Computed values

* AlMo [P63/mmc]: MS-B86bl electronic density of states near the Fermi level (within about 0.2 eV) 0.632 states/eV per atom, mean Fermi velocity ⟨vF⟩ 6.023 10⁵ m/s
* TaNb4CN4 [P-6m2]: rSCAN electronic density of states near the Fermi level (within about 0.2 eV) 0.299 states/eV per atom
* AuSr2P [R3m]: r2SCAN meta-GGA (remark: without LO-TO splitting) highest-frequency Γ mode without LO–TO splitting 221 cm^-1
* TaSc2LiO6 [R3], +1.5% equibiaxial strain in (0001): MACE-MPA-0 (machine-learned potential) (remark: without LO-TO splitting) highest-frequency Γ mode without LO–TO splitting 717 cm^-1
* ScZnRhO4 [Imma], +0.75% biaxial strain in the (100) plane: HSE06 hybrid DFT calculated Eg^dir 2.609 eV
* AlMg2CuTe4 [I-42m]: EV93 conduction-band effective mass 0.20 m₀
* ZnCuPdLa [R3m], -2.4% equibiaxial strain in (11-20): mBEEF electronic density of states near the Fermi level (within about 0.2 eV) 0.536 states/eV per atom, mean Fermi velocity ⟨vF⟩ 5.262 10⁵ m/s
* Hg4As5P3 [P1]: DFT (PBEsol) Voigt–Reuss–Hill shear modulus 24.90 GPa, Young's modulus (Voigt–Reuss–Hill average) 64.92 GPa, max. Γ phonon freq. (computed cell) 361.8 cm^-1, mixing enthalpy with respect to Pna21 HgP2 and Pna21 HgAs2 24.07 meV/atom, Voigt-Reuss-Hill Poisson ratio ν_VRH 0.303, polycrystalline longitudinal elastic wave velocity vl 3.571 km/s